Simulation summary

InPd in P213 by HSE (remark: doubtful) => electronic density of states near the Fermi level (within about 0.2 eV) 0.239 states/eV per atom
Ni2YGe, (10-10) surface slab, thickness ≈ 10 Å, indices referred to the ordered cell by DFT-LDA => electronic density of states near the Fermi level (within about 0.2 eV) 0.671 states/eV per atom
NiTiHf2 in P4/mmm, (110) surface, d_slab = 6.6 Å by SG4 => electronic density of states near the Fermi level (within about 0.2 eV) 1.412 states/eV per atom
AlCo2 in Cmmm by r²SCAN => electronic density of states near the Fermi level (within about 0.2 eV) 0.422 states/eV per atom, near-EF spin polarization -11.24 %, largest atomic spin magnetic moment 2.110 μ_B
GaAgBaGe2 in I-4m2, (100) surface, d_slab = 9.2 Å by TM => electronic density of states near the Fermi level (within about 0.2 eV) 0.415 states/eV per atom
SnInAu2, (11-20) surface slab, thickness ≈ 8 Å, indices referred to the ordered cell by HSE03 => electronic density of states near the Fermi level (within about 0.2 eV) 0.332 states/eV per atom
Al4Cu2Ti3 in C2/m, (001) surface, d_slab = 13.5 Å by GGA-PBEsol => electronic density of states near the Fermi level (within about 0.2 eV) 0.578 states/eV per atom
Ru4WV5 in P4/mmm, (110) surface, d_slab = 6.3 Å by r²SCAN => electronic density of states near the Fermi level (within about 0.2 eV) 0.888 states/eV per atom